Computed values

Task: estimate the r2SCAN result for Nb2V3Si (space group P63/mmc).
Answer: (ρλ)_max (worst transport axis) 14.7 ×10⁻¹⁶ Ω m²